DFT results

Q: What does r2SCAN meta-GGA give for CsK2Ag3Sb2 [R-3m]?
A: The static εr is 11.3.

Task: estimate the r2SCAN meta-GGA result for CdAl2SeTe3 [#1] (+1.5% axial strain in the [010] direction).
Answer: static εr 9.4

Task: estimate the r2SCAN meta-GGA result for Ba6HfO8 [#225] (under 2 GPa pressure).
Answer: static εr 21.1

Task: estimate the r2SCAN meta-GGA result for Sr3Ca3SiS8 [#166].
Answer: static εr 10.7

Task: estimate the r²SCAN+D3(BJ) result for CdCN2 (cadmium cyanamide) [#166] (shear strain of +3.6% between the [11-20] and [1-100] directions).
Answer: static εr 10.7

Task: estimate the r²SCAN+D3(BJ)-ATM result for CsLiZnO2 [#119].
Answer: static εr 12.3

Task: estimate the r2SCAN meta-GGA result for Na2CaGeCl6 [#146] (-2.25% biaxial strain in (0001), no Poisson relaxation).
Answer: static εr 11.8

Task: estimate the r²SCAN+D3(BJ) result for ZrSiO4 (zirconium orthosilicate) [#141] (+4.5% (110) biaxial strain).
Answer: static εr 14.8
Experiment gives unstrained ZrSiO4 (zircon, I41/amd) a static permittivity of 12 (293 K).

Task: estimate the r2SCAN meta-GGA result for AlScGe2O7 [#5].
Answer: static εr 15.0

Q: What does GGA-PBEsol give for BaSi4O9 [C2] (on the lattice of PbSi4O9)?
A: The static εr is 10.8.

Q: What does GGA-PBEsol give for CaMgSe2 [Cmcm]?
A: The static εr is 23.0.

Q: What does GGA-PBEsol give for Sn2O3 (tin sesquioxide) [#14] (in the unit cell of Pb2O3)?
A: The static εr is 22.0.

Task: estimate the r2SCAN meta-GGA result for NaAgO2 [#15].
Answer: static εr 7.5

Task: estimate the GGA-PBEsol result for Sr2AsBr [R-3m] (+3.6% biaxial strain in the (0001) plane).
Answer: static εr 14.5

Q: What does r2SCAN meta-GGA give for ScGaO2Se [P4mm]?
A: The static εr is 14.3.

Q: What does GGA-PBEsol give for Mg2Nb2O7 [#12]?
A: The static εr is 18.8.

Q: What does r2SCAN meta-GGA give for Lu2BiSbO6 [#146]?
A: The static εr is 9.8.

Task: estimate the GGA-PBEsol result for Zn7S3Te4 [#44] (remark: doubtful).
Answer: static εr 11.2

Task: estimate the GGA-PBEsol result for ordered MgSnP0.5As1.5 [#5] (remark: doubtful).
Answer: static εr 13.8

Q: What does r2SCAN meta-GGA give for ordered Mg0.2Cd0.8S [#119]?
A: The static εr is 8.4.

Q: What does GGA-PBEsol give for KTaO3 (potassium tantalum oxide) [#65] (remark: doubtful: two programs disagree under PBEsol)?
A: The static εr is 82.9.
As measured, KTaO3 (perovskite, Pm-3m) has a static permittivity of 243 (295 K).

Task: estimate the r²SCAN+D3(BJ)-ATM result for ZrMo2O8 (zirconium molybdate) [#31] (+2% axial strain in the [010] direction).
Answer: static εr 11.4

Task: estimate the GGA-PBEsol result for Ba2ZnO2Br2 [C2/m] (on the lattice of Sr2ZnO2Br2).
Answer: static εr 9.6

Task: estimate the GGA-PBEsol result for YLuVAsO8 [#119].
Answer: static εr 10.9

Q: What does GGA-PBEsol give for TlNbO4 [#13]?
A: The static εr is 26.7.

Task: estimate the SG4 result for Na3SeO4H [#215].
Answer: static εr 7.6

Task: estimate the r2SCAN meta-GGA result for Li2TaBiO6 [#146].
Answer: static εr 28.6

Q: What does GGA-PBEsol give for K5AgO2Po [P4/mmm]?
A: The static εr is 7.5.

Q: What does GGA-PBEsol give for ordered MgS0.2Te0.8 [#82]?
A: The static εr is 8.0.

Q: What does GGA-PBEsol give for α-potassium hydrogen fluoride?
A: The static εr is 6.4.

Q: What does r²SCAN+D3(BJ) give for Li2ZnBr2Cl2 [#35]?
A: The static εr is 4.8.

Task: estimate the GGA-PBEsol result for Ba2ZrTiO6 [Fm-3m] (remark: doubtful: two programs disagree under PBEsol).
Answer: static εr 115.7